With HSE06-D3//r²SCAN+rVV10, we obtain for B2H6 adsorbate on chlorinated P2_1/c HfO2(-111), 2.3 terminal and 6.9 bridging Cl nm⁻² (non-dissociative adsorption, θ = 0.76 nm⁻²) (remark: not checked against measurements) an energy of adsorption, negative when adsorption is favorable of -0.31 eV.
With ωB97M-V//ωB97X-D3(BJ), we obtain for gaseous CoCp(NCMe) (name: (acetonitrile)(cyclopentadienyl)cobalt) a Co-centred 3d character of the orbital holding the additional electron in the structurally relaxed anion of 92 %, a C-centred 2p character of the orbital holding the additional electron in the structurally relaxed anion of 6 % and a root-mean-square radius of the excess electron's orbital at the optimized anion geometry of 1.0 Å.